At the PBE0-D4//rev-vdW-DF2 level, gaseous AlC8ClH19N in the saturated vapor over solid Al2(NEt2)2(tBu)2Cl2 (hypothetical molecular crystal built by substitution in the Ga analogue's structure, P-1, 1 f.u. in the primitive cell) (remark: the same calculation in rev-vdW-DF2 missed its lab check on differences between like compounds; melting and decomposition are ignored; this method overstates metal-organics' vapor pressures, on average over tenfold) shows a mole fraction (at the temperature where the vapor pressure is 1 Torr) of 5.5e-09.